Computed values

Calculations on a vacancy of O in monoclinic ZrO2 (P21/c) (charge -1, spin 1/2, on the O site with 4 Zr at a mean 2.21 Å, about C1 symmetry, nucleus: Zr with 6 O at 2.07 to 2.26 Å, 3.43 Å from the atom with the most spin) with r2SCAN on HSE06 geometries (remark: hardly checked against measurements for such a metal; the orbital term is left out, and may be large; the isotropic part lacks core polarization; in a test radical the isotropic part was over 25% off the all-electron value) yield a ⁹¹Zr anisotropic hyperfine coupling constant b (A∥ = a + 2b) of -4.36 MHz.